DFT results

r²SCAN+rVV10 run on amorphous InGaZnO4 with 6.9 OH per nm², reaction O-H* + InCl3 → O-InCl2* + HCl (first ligand exchange), 1.16 nm² cell (remark: one patch of a glass that a learned potential made) finished: final length of the In-O bond formed in the reaction = 1.99 Å
transition-state theory on optB88-vdW//r²SCAN+rVV10 run on bare TiN(100), RuO4 adsorbed on a full inhibitor layer of HCOOH (bound by HCOOH → CHO2* + ½ H2; 5.6 per nm²), less one molecule per cell,, 1.78 nm² cell, gas at 10 Pa (remark: not checked against measurements; with estimated vibrations) finished: log10 of the equilibrium fractional coverage by the intact molecule at 250 °C, ignoring reactions = 0.0
HSE06-D3(BJ)//r²SCAN+rVV10 run on beta-ZrF4 (100), reaction Zr* + F* + SiI4(g) → ZrI* + SiFI3(g) at a top Zr atom (originally bonded to 6 F), 1.54 nm² cell (remark: not checked against measurements) finished: energy of reaction for ligand uptake = -0.15 eV
harmonic transition-state theory on r²SCAN+rVV10//rev-vdW-DF2 run on the reaction CHCO* → CH* + CO* on Rh(211) (remark: the same calculation in rev-vdW-DF2 missed its lab check on barriers; the slab's lower magnetic state isn't used) finished: log10 k_fwd (s⁻¹) at 200 °C = 5.5, log10 k_fwd (s⁻¹) at 300 °C = 6.9, log10 k_fwd (s⁻¹) at 400 °C = 8.0, log₁₀(k_−1/s⁻¹), reverse step, per site with θ = 1 for each reacting adsorbate, T = 300 °C = -1.7
r²SCAN+rVV10 run on a 5-atom W cluster on hydroxylated α-Al2O3(0001), with 15.3 bridging OH per nm², lowest heaped or upright form finished: shortest W-W distance in the cluster = 2.31 Å, shortest adsorbate–O(surface) distance = 2.21 Å, net Bader charge of the cluster = 0.20 e, Σm_Hirshfeld over the cluster atoms (spin only) = 0.1 Bohr magnetons, adhesion energy of the cluster to the support, without cluster relaxation energy (positive = attractive) = 3.66 eV
DFT (r2SCAN) run on gallium zinc oxide (amorphous, 1 Ga per 1 Zn), Ga atom (bonded to 4 O; 3.96 Å from the defect) at an O vacancy (charge +2; the missing O was bonded to 2 Ga and 2 Zn; nearest metals Ga at 1.8 Å, Ga at 2.4 Å, Zn at 2.5 Å, Zn at 2.8 Å and Zn at 2.8 Å) (remark: such values missed their lab check; a learned potential made the glass; includes a lasting rearrangement of the glass) finished: C_Q (e²qQ/h) of ⁷¹Ga = -14.9 MHz, η (EFG) = 0.75
HSE06 (relaxed in HSE06) run on interstitial H2 molecule in 3:2:1 amorphous In-Ga-Zn oxide (ratio In:Ga:Zn) (remark: a learned potential made the glass; not checked against measurements) finished: scatter (one standard deviation) among sites beside voids of the lowest single-step reaction barrier from H2 to one H on a metal atom and an OH group in charge state 0 = 0.16 eV, σ of the lowest single-hop migration energy Em of H2 over void-adjacent sites (q = 0) = 0.44 eV
ωB97M-V//r²SCAN+rVV10 with a CCSD(T) cluster correction run on α-cristobalite SiO2(101) with 4.9 single silanols per nm², reaction O-H* + SiH(NMe2)3 → O-SiH(NMe2)2* + HNMe2 (first ligand exchange), 1.63 nm² cell (remark: not checked against measurements) finished: adsorption energy before reaction, E(adsorbed) − E(separated) = -0.98 eV, E_rxn (separated products vs. separated reactants) = -1.19 eV, reaction energy excluding product desorption (separated reactants to adsorbed products) = -1.53 eV, product desorption energy = 0.33 eV
rev-vdW-DF2 run on Al(Me-amd)I adsorbed on Al-terminated θ-CuAl2(001), Me-amd: N,N'-dimethylacetamidinate finished: Δφ on adsorption at 1.46 nm² per adsorbate = 0.17 eV, ω_max of the adsorbate (harmonic) = 3013 cm-1
r²SCAN+rVV10 run on a shorted capacitor of wurtzite AlN (0001) between LaO-ended LaNiO3(001) electrodes, 8 cation planes thick, cubic perovskite LaNiO3 strained to fit the film, abrupt single-domain model (remark: not checked against measurements) finished: minimum principal strain of the electrode matched to the film (tensile positive) = -3.7 %, maximum principal strain of the electrode matched to the film (tensile positive) = 0.1 %
r²SCAN-D4//ωB97X-D3(BJ) run on gas-phase dissociative electron attachment e⁻ + Ir(thd)(CO) → Ir(CO)⁻ + thd, thd: 2,2,6,6-tetramethyl-3,5-heptanedionato (remark: not checked against measurements) finished: thermochemical threshold Eth(0 K) = 2.56 eV
optB88-vdW//r²SCAN+rVV10 run on Mo(110) (clean surface), reaction Hacac → C5H7O2* + H* (by C-H scission; Hacac = acetylacetone (enol)), 1.12 nm² cell (remark: not checked against measurements) finished: reaction energy from the separated reactants to the adsorbed products, with the surface annealed = -3.00 eV
HISS + transition-state theory with r²SCAN prefactors run on interstitial H in non-crystalline In-Zn oxide of metal ratio In:Zn = 5:1, mean over sites (remark: a learned potential made the glass; not checked against measurements) finished: log10 k_hop(100 °C) in s⁻¹, minimum-Ea H⁺ transfer to a neighbouring O, defect charge +1 = 4.2, log10 k_hop(250 °C) in s⁻¹, minimum-Ea H⁺ transfer to a neighbouring O, defect charge +1 = 6.7, log10 k_hop(400 °C) in s⁻¹, minimum-Ea H⁺ transfer to a neighbouring O, defect charge +1 = 8.1
HSE06 (partly with r²SCAN force constants) + T-matrix and Boltzmann transport run on indium(III) phosphide, O_P defect, charge +1, no free-carrier scattering, 1e20 defects/cm³ (remark: the same calculation in r2SCAN missed its lab check on dopants that give free carriers; the defect's scattering is probably a little low; the change in the bonds probably reaches beyond the atoms calculated) finished: κph at 300 K for a 20 nm phonon-boundary scattering length = 4.48 W/(m K), κph at 300 K for a 100 nm phonon-boundary scattering length = 11.4 W/(m K), κph at 300 K for a 1000 nm phonon-boundary scattering length = 26.9 W/(m K)
DFT (r2SCAN) run on Co at the Rh(111)/α-Al2O3(0001) coincidence interface with Al-terminated α-Al2O3, most stable site, one solute atom per 0.75 nm², matched at 3:1 surface cells, rotated by 30°, Al2O3 strained by -2.2% and -2.2% (remark: an idealized interface, with no sites tried inside the Al2O3; the host has moments that may be an artifact) finished: r_min(Co–Rh) measured from the solute = 2.61 Å, m_Hirshfeld of the Co solute = 2.22 Bohr magnetons, Voronoi cell volume of the Co solute = 13.2 Å^3
r²SCAN+rVV10//rev-vdW-DF2 run on the reaction CH2NH2* → CHNH2* + H* on Si-terminated PtSi(011) (axes b < a < c) (remark: the same calculation in rev-vdW-DF2 missed its lab check) finished: activation energy (Ea) relative to the adsorbed reactant state = 1.20 eV
ωB97M-V/C-PCM//B3LYP-D4 run on F⁻-induced Si–Ge bond scission in the SiGe model cluster Si(GeH3)F2-GeH3 in water, 3 further explicit waters, etchant at 1 mol/L, associative path (remark: this method missed its lab check; ωB97M-V's barriers for Ge and SiGe are far above those from measured etch rates) finished: maximum Gibbs energy rise from the reactants or any minimum to a later transition state at 25 °C = 40.6 kJ mol⁻¹, log10 of the per-bond transition state theory rate in s⁻¹ at 25 °C in 1 M etchant = 5.7
PBE0-D3(BJ) on r²SCAN+rVV10 geometries run on organosilicate glass (SiCOH) with CH3/Si = 2/3 (Si27C18O45H54 model), reaction Si-O + H2O → Si-OH + H-O of one molecule with one Si-O bond, at one 1.64 Å bond picked for a low product, with the attacked Si bonded to 3 O and 1 C, and the leaving O to 2 Si at an angle of 140° to the bond (remark: barely checked against measurements; the glass is a bond-switching model; probably about 0.2 eV too low, to judge by coupled cluster on molecules) finished: TS energy (relative to the isolated molecule and bare glass) = 1.38 eV, ΔE‡ relative to the molecule's lowest minimum beside the bond = 1.72 eV
DFT (r2SCAN) run on one K interstitial in carbon-doped oxide (SiCOH) with one in four bridges being CH2, charge +1, mean over cells' lowest sites (remark: the glass is a bond-switching model) finished: net atomic charge of K from Bader analysis = 0.90 e, M_tot = 0 Bohr magnetons
DFT (r2SCAN) run on wurtzite beryllia, H_i defect, in the lowest form on its migration path (remark: a rival form or path lies close; not checked against measurements) finished: P_min (q = +1, EF at VBM), lowest principal value of the elastic dipole tensor Pij (P > 0 for expansion) = 3.3 eV, middle principal elastic dipole moment at charge +1, Fermi level at VBM (sign convention: positive expands the crystal) = 3.3 eV, maximum eigenvalue of the elastic dipole tensor Pij for q = +1 and EF = E_VBM (positive = expansive) = 13.0 eV
HSE06-D3(BJ)//r²SCAN+rVV10 run on AlN(0001) slab in which three of every four top aluminum atoms carry NH2 and the fourth carries NH3, reaction N-H* + HfI4 → N-HfI3* + HI, 1.00 nm² cell (remark: not checked against measurements; the adsorbed by-product has given its proton to another atom; the polar slab has an unscreened field) finished: energy of the adsorbed products relative to the separated reactants = -2.18 eV, by-product desorption energy = 0.64 eV
one-shot HSE06 on r²SCAN+rVV10 orbitals and geometries run on a free-standing (001) film of 6 cation layers cut from polar orthorhombic (Pca21) HfO2, polar axis c, with 1 × (O replaced by 2 Cl) on each face per 26 Å² cell, faces named by its polarization as cut (remark: not checked against measurements; the film left that phase as it relaxed, and what it became depends on the search) finished: area-normalized excess energy ΔE/2A (average of both faces, relative to the crystal and free HCl and H2O at 0 K) = 1.058 J m⁻², total energy referenced to the monoclinic (P21/c) bulk crystal and isolated HCl and H2O at T = 0 K = 360.1 meV per cation
DFT (PBEsol) run on tetragonal (P42/nmc) phase of Hf0.5Zr0.5O2 doped with Eu on 6.25% of cation sites, with 1.56% of the O sites vacant for charge compensation, stress-free, one quasi-random Hf15Zr15Eu2O63 cell (remark: the same calculation in r2SCAN+rVV10 missed its lab check) finished: mean static relative permittivity at constant strain = 45.2, smallest eigenvalue of the static εr tensor at zero strain change = 23.1, ε2^S (static, ε1^S ≤ ε2^S ≤ ε3^S, principal values) = 46.5, largest principal static dielectric constant at fixed strain = 66.0
r²SCAN+rVV10 run on HfO2 (polar orthorhombic Pca2₁) doped with Er on 6.25% of the cation sublattice and charge-balanced by vacancies on 1.56% of O sites, (111) film at 0% biaxial strain, one quasi-random Hf30Er2O63 cell finished: cell volume normalized per cation site = 33.47 Å^3, d_polar, anion average, referenced to fluorite sites = 0.273 Å, average in-plane stress (positive = tensile, negative = compressive) = 0.2 GPa
PBE0-D3(BJ)//ωB97X-D3(BJ) run on gas-phase dissociative ionization e⁻ + SiF3(NEtMe) → SiF2(NEtMe)⁺ + F + 2 e⁻ (remark: not checked against measurements) finished: thermochemical threshold Eth(0 K) = 13.82 eV
rev-vdW-DF2 run on H2O on Si-terminated RhSi(011) in the MnP structure, indexed with b < a < c finished: ΔZPE of adsorption = 0.08 eV, net charge of the adsorbed species by Bader analysis = -0.04 e, Δφ on adsorption at 1.58 nm² per adsorbate = -0.35 eV, ω_max of the adsorbate (harmonic) = 3513 cm-1
PBEsol at r²SCAN's lattice run on zinc(II) oxide, H_i defect, charge +1, C3v symmetry, local vibrational mode: the 3rd highest of 3, mostly of atoms other than the defect's H, in a phonon gap (remark: its lab check passed, but had no case like this) finished: ν_harm = 331 cm-1
r²SCAN+rVV10 run on W(110) with a terrace F density of 8.0 per nm², etch step *WO2 + *F → WO2F(g) (the W is an adatom, and takes F from the terrace), 1.13 nm² cell (remark: the open-shell product is less sure) finished: ZPE(separated products) − ZPE(reactants) = -0.04 eV
r²SCAN+rVV10 run on amorphous In2O3, reaction In-O + HF → In-F + H-O of one molecule with one In-O bond, at one 2.18 Å bond picked as typical, with the attacked In bonded to 6 O, and the leaving O to 4 In at angles of 102°, 104° and 128° to the bond (remark: a learned potential made the glass; other bonds change too; the molecule falls apart with no barrier) finished: ΔE_ZPE for the reaction (starting from the free gas and the empty glass) = 0.11 eV
DFT (r2SCAN) run on titanium trialuminide (space group I4/mmm), F_i diffusion, at the highest saddle for diffusion in three dimensions, F next to 1 Al and 2 Ti finished: shortest F-Al interatomic distance = 1.73 Å, shortest F-Ti interatomic distance = 2.12 Å, distance between the F atom and the closest Al site of the perfect lattice = 1.25 Å, site-to-site distance d for the F jump = 1.54 Å
r²SCAN+rVV10 run on a 2-atom Rh cluster on monolayer 1T-SnS2 (remark: this method missed its lab check; reactions weren't searched for, so a lower one may exist) finished: energy difference E(surface bonds broken) − E(lowest intact form) = -2.47 eV
RPBE//rev-vdW-DF2 run on rhombohedral aluminium carbide (remark: not checked against measurements) finished: ΔfG at T = 200 °C within the harmonic approximation = -0.069 eV atom⁻¹, ΔfG at T = 300 °C within the harmonic approximation = -0.064 eV atom⁻¹, ΔfG at T = 400 °C within the harmonic approximation = -0.059 eV atom⁻¹